DFT results

compound & case & method & ²⁷Al nuclear quadrupole coupling constant (NQCC) [MHz] & asymmetry of the EFG tensor & net unpaired spin inside the atomic Voronoi polyhedron [electrons] & local s-channel spin population (PAW-sphere projection) [electrons] & integrated p spin density inside the atomic PAW sphere [electrons] & d contribution to the site's PAW-sphere spin magnetisation [electrons] \\
\hline
AlN & complex of Hf substituting for Al and Ca substituting for Al, charge -1, spin 1/2, about C1 symmetry, nucleus: Al with 4 N at 1.80 to 1.91 Å, 5.44 Å from the atom with the most spin & HSE06 & -6.23 & 0.66 & 0.007 & 0.003 & 0.002 & 0.001 \\